According to r2SCAN+U shifted to the HSE06 gap, Mn2FeGaO6 (#1) has a zero-frequency electronic refractive index of 2.39, a high-frequency dielectric constant ε_∞ of 5.73, a refractive index n (λ = 589 nm) of 2.68, a birefringence in the long-wavelength limit of 0.192, a refractive-index anisotropy at 589 nm of 0.425 and a direct absorption onset at α = 1 μm⁻¹ of 1.82 eV.